{"compound": "Zr3NbN4", "space_group": "No. 166", "system": "(11-20)-oriented surface, 6.4 Å thin film", "method": "HISS", "calculated bandgap [eV]": 0.00}
{"compound": "MgCd6Te7", "space_group": "Cm", "system": "Sb substituting for Cd (site 3 of 3), 1 in 12", "method": "vdW-DF2", "remark": "doubtful: it includes the strain energy of another functional's geometry", "substitutional energy [eV]": 2.00}
{"compound": "Zr4PtSi", "space_group": "P4/mcc", "system": "Ta substituting for Zr, 6.25% Ta", "method": "DFT (r2SCAN)", "a-axis length [Å]": 6.611, "cell length c [Å]": 5.409, "⟨d⟩ from the doped site to its 15 NNs [Å]": 3.202, "change in cell volume per atom [%]": -1.126}
{"compound": "MgPb4Se5", "space_group": "No. 12", "system": "(100)-oriented surface, 18.3 Å thin film", "method": "DFT (r2SCAN)", "EA [eV]": 3.38}
{"compound": "Rb2Pd3S4", "space_group": "No. 70", "system": "(010)-oriented surface, 10.7 Å thin film", "method": "hybrid DFT (HSE06)", "remark": "doubtful: it includes the strain energy of another functional's geometry", "surface energy [J m-2]": 0.90}
{"compound": "Ag2GeSSe2", "space_group": "Cmc21", "system": "(100) surface, 18.2 Å film", "method": "r²SCAN+D3(BJ)-ATM", "ionisation energy [eV]": 5.57}
{"compound": "Mg3Nb6O11", "space_group": "P-3m1", "system": "Sr substituting for Mg (4-fold site), 1 in 6", "method": "MS-B86bl", "remark": "doubtful: it includes the strain energy of another functional's geometry", "substitutional energy [eV]": 0.58}
{"compound": "Nb2MnSi2", "space_group": "No. 127", "system": "(100)-oriented surface, 6.3 Å thin film", "method": "hybrid DFT (HSE06)", "remark": "not the ground state; doubtful", "electron work function [eV]": 3.82}
{"compound": "CdGe2O5", "space_group": "No. 2", "method": "SOGGA", "remark": "doubtful: it includes the strain energy of another functional's geometry", "E_form [eV/atom]": -1.60}
{"compound": "Ti2Ni2CuAl5", "space_group": "No. 127", "system": "(100)-oriented surface, 8.7 Å thin film", "method": "HSE12", "remark": "doubtful", "electron work function [eV]": 4.49}
{"compound": "Sr2Sc2O5", "space_group": "No. 12", "system": "neutral native O interstitial, 36-atom host supercell", "method": "DFT-PBEsol", "calculated maximum gap around the Fermi energy [eV]": 3.737, "calculated energy separation between the highest filled and lowest empty states [eV]": 3.737}
{"compound": "Ga5AlAs2Sb4", "space_group": "No. 8", "system": "neutral Ga antisite on the As site (next to 4 Ga), 36-atom supercell, elemental reference states", "method": "DFT (r2SCAN)", "formation energy [eV]": 1.59}
{"compound": "Fe7Ga3", "space_group": "No. 12", "system": "(110)-oriented surface, 10.5 Å thin film", "method": "DFT (r2SCAN)", "D(E) averaged from about 0.2 eV below to about 0.2 eV above EF [states/eV per atom]": 0.477, "maximum site-projected spin moment [Bohr magnetons]": 3.000}
{"compound": "In3SbS6", "space_group": "P21/m", "system": "(010) surface, 7.7 Å film", "method": "DFT-PBEsol", "calculated bandgap [eV]": 1.85}
{"compound": "BaFeP", "space_group": "No. 129", "system": "(100)-oriented surface, 5.7 Å thin film", "method": "TM", "D(E) averaged from about 0.2 eV below to about 0.2 eV above EF [states/eV per atom]": 0.847, "spin polarisation in the vicinity of the Fermi level [%]": -21.48, "maximum site-projected spin moment [Bohr magnetons]": 2.249}
{"compound": "Ti5Al2CN2", "space_group": "R-3m", "system": "neutral Ti vacancy (next to 3 C), 40-atom cell, from the pure elements", "method": "hybrid DFT (HSE06)", "remark": "doubtful: it includes the strain energy of another functional's geometry", "formation energy [eV]": 6.10}
{"compound": "KRh2P2", "space_group": "No. 139", "system": "(100)-oriented surface, 5.8 Å thin film", "method": "WC", "electron work function [eV]": 3.95}
{"compound": "Bi3InSb2Te9", "space_group": "Cm", "system": "sheet, 2 layers", "method": "DFT (LDA)", "remark": "doubtful", "ionisation energy [eV]": 5.27}
{"compound": "rhombohedral perovskite LaCuO3", "system": "neutral vacant Cu site, 40-atom host supercell", "method": "vdW-DF", "D(E) averaged from about 0.4 eV below to about 0.4 eV above EF [states/eV per atom]": 0.328}
{"compound": "Cd6Se5Te", "space_group": "No. 25", "system": "neutral interstitial F, 24-atom host supercell", "method": "DFT (r2SCAN)", "displacement d_max of the most displaced host atom [Å]": 0.322}
{"compound": "MgHfNi2Bi2", "space_group": "No. 122", "system": "(110)-oriented surface, 8.7 Å thin film", "method": "PET-OMat-S+D3(BJ) (machine-learned potential)", "surface energy [J m-2]": 1.50}
{"compound": "Ba7F12Cl2", "space_group": "No. 174", "system": "Te substituting for Cl (18-fold site), on 1 of 4 sublattice sites", "method": "GW (G0W0 from r²SCAN)", "calculated maximum gap around the Fermi energy [eV]": 3.952, "calculated energy separation between the highest filled and lowest empty states [eV]": 2.660}
{"compound": "Cs2AgVS4", "space_group": "No. 70", "method": "DFT (r2SCAN)", "calculated maximum gap around the Fermi energy [eV]": 1.608, "calculated energy separation between the highest filled and lowest empty states [eV]": 1.608}
{"compound": "Ba3Cr2S6", "space_group": "R-3c", "system": "N substituting for S, 1 in 24", "method": "DFT-PBEsol", "remark": "not the ground state", "substitutional energy [eV]": 1.79}
{"compound": "Mg2Pb2SnS5", "space_group": "R3m", "system": "neutral S vacancy (site 5 of 5), 30-atom cell", "method": "hybrid DFT (HSE06)", "mean outward NN displacement Δr around the defect [Å]": 0.024, "displacement d_max of the most displaced host atom [Å]": 0.262}
{"compound": "YS2", "space_group": "C2/m", "system": "(010) surface, 6.4 Å film", "method": "HISS+SOC", "ionisation energy [eV]": 5.51}
{"compound": "Ba2Pt3CuGe4", "space_group": "No. 21", "system": "Ni substituting for Pt (4-fold site), on 1 of 9 sublattice sites", "method": "MACE-MPA-0 (machine-learned potential)", "substitutional energy [eV]": 0.86}
{"compound": "TaRh3", "space_group": "No. 194", "method": "DFT (r2SCAN)", "a-axis length [Å]": 5.498, "cell length c [Å]": 4.407, "crystallographic density Dx [g/cm³]": 14.09, "mean NN distance [Å]": 2.709, "average distance d_avg from Rh to the 12 nearest atoms [Å]": 2.730}
{"compound": "TaNbMo2S8", "space_group": "No. 25", "system": "Bi substituting for Nb, on 1 of 4 sublattice sites", "method": "vdW-DF-cx", "remark": "doubtful: it includes the strain energy of another functional's geometry", "substitutional energy [eV]": 4.95}
{"compound": "CsHgBrI2", "space_group": "No. 11", "method": "GW (G0W0 from PBEsol)", "calculated minimum direct energy gap [eV]": 3.916}
{"compound": "UPt", "space_group": "R-3m", "method": "DFT-PBEsol", "net spin moment [μB per atom]": 0.00, "observed": "UPt (phase not stated): saturation moment per atom 0.25 μB"}
{"compound": "hcp Al", "space_group": "P63/mmc", "method": "DFT (r2SCAN)", "a-axis length [Å]": 2.810, "cell length c [Å]": 4.684}